First-principles data

[HSE06] intermetallic Sc₂IrCo₃ (space group R3̄m), neutral missing Sc atom (VSc), supercell of 24 atoms: density of electronic states g(E) within roughly 0.4 eV on either side of the Fermi level = 0.357 states/eV per atom, degree of spin polarisation around E_F = -21.11 %, total spin moment m_s of the cell = 18.55 μB, largest atomic spin magnetic moment = 2.050 μB
[PET-MAD-S 1.6 (machine-learned potential)] V4GaGeC2 (space group P-6m2): polycrystalline shear modulus in the Voigt-Reuss-Hill approximation = 111.3 GPa, VRH-averaged elastic modulus E = 268.6 GPa, C11 = 287.2 GPa, C12 = 74.30 GPa, C13 = 101.8 GPa, C33 = 243.8 GPa
[HSE12s] zirconium niobium carbide ZrNb₃C₃ (space group R3m), Hf-for-Zr substitution (HfZr), substituted fraction x = 1/4: density of electronic states g(E) within roughly 0.4 eV on either side of the Fermi level = 0.459 states/eV per atom
[r2SCAN] Ga6NAs4Sb (space group Cm), neutral As vacancy (site 4 of 4), 36-atom cell, from the pure elements: energy of formation = 2.73 eV
[r2SCAN] Ga₅N₂P₃ (space group Cm): cell parameter a = 6.238 Å, length of lattice vector b = 3.601 Å, c-axis lattice parameter = 14.88 Å
[r2SCAN] cesium sodium lead antimonide Cs₆Na₂Pb₇Sb (space group P1), distant pair: shortest Sb···Sb pair distance d_min = 5.807 Å
[PBEsol] intermetallic Ru₃PtNi₂ (space group Pmma): mean atomic volume = 12.7 Å3/atom
[PBEsol] ordered Cd₀.₅Zn₀.₅S (space group Pna2₁), (100) surface, 10.2 Å thin film: surface energy = 0.43 J/m2